{"compound": "Sr8P5F", "space_group": "P1", "method": "DD-RSH-CAM with spin-orbit coupling", "calculated band gap Eg [eV]": 1.8}
{"compound": "Ruddlesden–Popper Zr2Ba3O7", "method": "HSE06", "calculated band gap Eg [eV]": 4.7}
{"compound": "HgO2", "space_group": "Pbca", "method": "HSE06", "calculated band gap Eg [eV]": 1.9}
{"compound": "RhAsSe", "space_group": "P213", "method": "DD-r2SCANH with spin-orbit coupling", "calculated band gap Eg [eV]": 1.3}
{"compound": "In2CuY", "space_group": "I4/mmm", "method": "r2SCAN+rVV10", "calculated band gap Eg [eV]": 0.0}
{"compound": "Ti7VO40S8", "space_group": "P1", "method": "HSEsol", "calculated band gap Eg [eV]": 3.0}
{"compound": "GaY6Te2S3", "space_group": "C2/m", "method": "r2SCAN+rVV10", "calculated band gap Eg [eV]": 0.0}
{"compound": "Pt3CaO6", "space_group": "Cmmm", "method": "HSE06", "calculated band gap Eg [eV]": 1.1}
{"compound": "MnCoP2", "space_group": "Pmc21", "method": "r2SCAN", "calculated band gap Eg [eV]": 0.0}
{"compound": "MoTa63N64", "space_group": "I4/mmm", "method": "r2SCAN", "calculated band gap Eg [eV]": 0.0}
{"compound": "Hf3Sr24GeO32", "space_group": "Pm-3m", "method": "G0W0 with spin-orbit coupling", "calculated band gap Eg [eV]": 5.1}
{"compound": "Ti2ScN2", "space_group": "R-3m", "method": "r2SCAN+rVV10", "calculated band gap Eg [eV]": 0.0}